## NbCrN on BeTe(001)
r²SCAN results
interfacial energy: 0.37 J/m2

## GdScO3(001) [Pnma] on a La2O3(110) [Ia-3] substrate
r²SCAN+rVV10 results
separation work: 1.41 J/m2
smallest cross-interface atomic separation: 2.09 Å
interface dipole (ID): 1.37 eV